Simulation summary

Co₄Ni₅Pt (Amm2), +3.6% [100]/[001] shear strain
functional: DFT-PBEsol
magnetic moment: 1.0 μ_B/atom